Computed values

| compound | space group | case | method | remark | result |
|---|---|---|---|---|---|
| Nb₅Ta₂ | C2/m, #12 | substitutional Mo impurity at the Nb site (Mo_Nb) (next to 9 Nb and 5 Ta), on 1 of 20 sublattice sites | HSE06 | - | ΔE_sub -0.2 eV |
| Au₃Ge₄La₂Pd | P4mm, #99 | - | r2SCAN | - | DOS within ~0.4 eV of EF 0.369 states/eV per atom |
| Hf₅Mn₂Ru₄Sc | I4/mmm, #139 | - | vdW-DF2 | doubtful: it includes the strain energy of another functional's geometry | heat of formation -0.5 eV per atom |
| Al₇AsP₆ | R3m, #160 | neutral missing Al atom (v_Al) (site 7 of 7), vs. pure elements, 56 atoms/cell | PBEsol+D3(BJ) | doubtful: it includes the strain energy of another functional's geometry | formation energy E_f 5.0 eV |
| Al₂C₃Ta₂Ti₃ | R3m, #160 | substitutional Sn impurity at the Al site (Sn_Al) (next to 6 Al, 3 Ta and 3 Ti), on 1 of 8 sublattice sites | r2SCAN | - | ΔE_sub 0.2 eV |
| SrPtPoO6 | P312 | - | PBEsol | - | K0 93 GPa |
| BaCoO₅Ta (110) surface | C2/c, #15 | 10.6 Å slab | HSE06 | - | calculated bandgap energy 3.0 eV |
| Ca2ScPd4Ge3 | P-4m2 | Sb substituting for Ge (8-fold site), 16.7% Sb | r2SCAN | - | volume change per atom 1.980 % |
| CdS₂Te₃Zn₄ (112̄0) surface | R3m, #160 | 6.2 Å slab | PBEsol | - | surface energy σ 0.3 J/m² |
| FeP₄Ru (110) surface | P2/m, #10 | 7.3 Å slab | HSE06 | doubtful: it includes the strain energy of another functional's geometry | surface energy σ 1.9 J/m² |
| Si5CGe4 | P1 | - | LDA | - | DOS within ~0.4 eV of EF 0.062 states/eV per atom |
| Ir₃Sc₄ | R3̄m, #166 | - | mBEEF | - | DOS within ~0.2 eV of EF 0.602 states/eV per atom |
| Al₂Co₃Mn | P4/mmm, #123 | - | PET-OMat-S (machine-learned potential) | - | lowest optical-branch frequency at the BZ center (negative for an imaginary mode) 153.4 cm⁻¹ |
| Ba2NiOsO6 | Fm-3m | S substituting for O, 1 in 24 | r2SCAN | - | mean distance between the dopant and its 2 nearest neighbours 2.232 Å; volume change per atom 3.478 % |
| Heusler Cu₂GaSc (110) surface | Fm3̄m, #225 | 8.6 Å slab | HSE06 | - | calculated bandgap energy 0.0 eV |
| Sr2Au3Al6 | P-62m | (10-10) surface, 20.6 Å film | vdW-DF2 | - | workfunction 2.8 eV |
| AgAs₆AuCa₄Cu₈ | I4̄2m, #121 | - | SevenNet-0 (machine-learned potential) | - | heat of formation -0.5 eV per atom |
| HfS₆VZr | R3, #146 | neutral interstitial Hf (Hfᵢ), supercell of 36 atoms | r²SCAN+D3(BJ) | - | maximum change in position of a host atom 0.419 Å |
| CuO₈W₂Y | P1̄, #2 | - | vdW-DF | - | calculated bandgap energy 1.2 eV |
| CoNi₃ | P4/mmm, #123 | - | PBEsol | - | longitudinal wave velocity of the polycrystalline aggregate 6.424 km s⁻¹; S-wave velocity of the polycrystalline material 3.527 km s⁻¹; elastic Debye temperature θD 536.9 K |
| FeHf₂In (110) surface | P4/mmm, #123 | 4.3 Å slab | PBEsol | - | workfunction 4.1 eV |
| HfNb₂Si₂Zr (100) surface | I4mm, #107 | 3.8 Å slab | vdW-DF3-opt1 | - | DOS within ~0.2 eV of EF 1.391 states/eV per atom |
| La₂NiSn₄ (110) surface | Amm2, #38 | 8.0 Å slab | HSE12s | - | DOS within ~0.2 eV of EF 0.524 states/eV per atom |
| GeIr₃Si₂Ti₃ | P6̄, #174 | - | PBEsol | doubtful: the cell and its end members may not have kept one structure | ΔH_mix relative to TiIrGe (P6̄2m) and TiIrSi (P6̄2m) -14.62 meV per atom |
| In₂TaTi | P4/mmm, #123 | - | PBEsol | - | elastic Debye temperature θD 305.1 K |
| ordered CdS₀.₇₅Se₀.₂₅ | Pmn2₁, #31 | - | vdW-DF2 | - | calculated bandgap energy 0.8 eV |
| BaNiO₅Yb₂ | - | (100) thin film, film thickness ~7 Å | HSE06 | doubtful: the run may have ended in a false, metastable or unconverged electronic or spin state; 4f moments left out | maximum local spin moment 1.624 Bohr magnetons |
| Co₂Hf₃Rh | P4/mmm, #123 | substitutional Fe impurity at the Co site (Fe_Co), on 1 of 8 sublattice sites | r2SCAN | - | DOS within ~0.4 eV of EF 0.556 states/eV per atom; spin polarisation near the Fermi level 39.02 % |
| RhGe4 | P3121 | (10-10) surface, 8.9 Å film | HISS | - | DOS within ~0.2 eV of EF 0.228 states/eV per atom |
| AlY₃ (111) surface | Pm3̄m, #221 | 10.9 Å slab | LDA | - | DOS within ~0.2 eV of EF 1.470 states/eV per atom |
| HOSY (010) surface | P2₁/m, #11 | 9.7 Å slab | optB86b-vdW | - | EA 2.3 eV |
| Al₄Co₂Rh (112̄0) surface | R3̄m, #166 | 10.2 Å slab | PBEsol | - | workfunction 4.8 eV |